Computed values

When CHCHC(ads) → CCHC(ads) + H(ads) on the Ru(0001) surface is calculated with harmonic transition-state theory on optB88-vdW//rev-vdW-DF2 (remark: the same calculation in rev-vdW-DF2 missed its lab check on barriers), the log10 of the forward rate constant in s⁻¹ at 200 °C is 6.7, the log10 of the forward rate constant in s⁻¹ at 300 °C is 7.9, the log10 of the forward rate constant in s⁻¹ at 400 °C is 8.7 and the log10 kb (s⁻¹ per site, unit coverages) at 300 °C is 8.4.
When the elementary step Al(CH3)Br* + * → AlBr* + CH3* on Mo(321) is calculated with harmonic transition-state theory on r2SCAN+rVV10//rev-vdW-DF2 (remark: the same calculation in rev-vdW-DF2 missed its lab check on barriers; further bonds break past the saddle), the log10 of the forward rate constant in s⁻¹ at 200 °C is 11.8, the log10 of the forward rate constant in s⁻¹ at 300 °C is 11.9, the log10 of the forward rate constant in s⁻¹ at 400 °C is 12.1 and the log10 kb (s⁻¹ per site, unit coverages) at 300 °C is 3.6.